Crystal, Symmetry, Case, Method, Remark, Result
Ti2ZrHfO8, I-4, -, DFT (PBE), -, average electron effective mass 3.81 m0
ordered W0.5Mo0.5S2, -, "ultrathin sheet, +1.6% uniaxial strain along a shortest lattice vector", PET-OMat-S+D3(BJ) (machine-learned potential), -, energy difference ΔE with respect to the unstrained lattice 2.788 meV per atom; 2D uniaxial stress σ (positive in tension) 1.891 N/m
Hf2N2O, Cmc21, -, vdW-DF, doubtful, hole conductivity effective mass (directional harmonic mean) 2.056 m0
NiPtFeMn, P3m1, -, MACE-MPA-0 (machine-learned potential), without LO-TO splitting, ω_max(Γ) 224 cm-1